crystal; space group; functional; remark; result
Zn3SeS2; Cc; r2SCAN; no self-trapped carrier was found; self-trapping energy of the hole polaron 0.00 eV
HfSnO4 (hafnium tin oxide); P2/c; r2SCAN; -; "self-trapping energy of the hole polaron 0.69 eV; depth of the in-gap state of the self-trapped hole 1.91 eV; depth of the small hole polaron state localised on oxygen 1.91 eV"
YSbSe3; Pnma; r2SCAN; no self-trapped carrier was found; self-trapping energy of the hole polaron 0.00 eV
Cu2MoO4 (copper molybdenum oxide); P-1; r2SCAN; no self-trapped carrier was found; self-trapping energy of the hole polaron 0.00 eV